First-principles data

Ni substituting for Al at the coincidence interface of Al3Sc(111) with O-terminated α-quartz SiO2(0001) (most stable site, one solute atom per 0.87 nm², matched at 3:4 surface cells, rotated by 30°, SiO2 strained by 1.7% and 1.7%) was studied in r²SCAN (remark: an idealized interface, with no sites tried inside the SiO2; the partner has distorted; a lower structure may exist), where its d_min(Ni-Al) at the Ni solute equals 2.27 Å, its QTAIM charge of the Ni solute equals -3.62 e and its V_Voronoi of the Ni solute equals 14.4 Å³.